Simulation summary

compound, space group, system, functional, remark, result
Lu2VCrO6, P4/mmm, -, PBE, doubtful, spin polarization ratio near the Fermi energy 33.16 %
fluorite-type nickel disilicide, -, "+2.4% biaxial strain in the (001) plane, other dimensions held", PBE, -, DOS near EF (about ±0.2 eV) 0.320 states/eV per atom; Fermi velocity averaged over the Fermi surface 6.964 10⁵ m/s; strain-induced change in total energy 13.88 meV per atom; average in-plane stress (tensile positive) 6.550 GPa
CsOSSc, Pmm2, -, PBE, -, crystallographic density Dx 3.471 g/cm3; mean NN distance 2.380 angstrom; length of lattice vector a 3.588 angstrom; b-axis lattice constant 4.226 angstrom; cell parameter along the c axis 7.128 angstrom; average distance from the Sc site to its 2 nearest neighbors 2.033 angstrom
MoNbSi6Ti, P2, -, PBEsol, -, cell volume per atom 14 A^3/atom
purple plague (AuAl2), Fm-3m, -1.5% uniaxial strain along [001], PET-OMat-S (machine-learned potential), without LO-TO splitting, highest-frequency Γ mode without LO–TO splitting 243 cm^-1
ordered InSe0.75S0.25, Cm, -, PBEsol+D3, doubtful: it includes the strain energy of another functional's geometry, ΔEf -0.5 eV atom⁻¹
BiNaSSe, R3m, -, PET-OMAD-S+D3(BJ) (machine-learned potential), -, ΔEf -0.8 eV atom⁻¹
ordered HgTe0.5S0.5, R-3m, -, LDA, -, DOS near EF (about ±0.2 eV) 0.545 states/eV per atom; Fermi velocity averaged over the Fermi surface 5.840 10⁵ m/s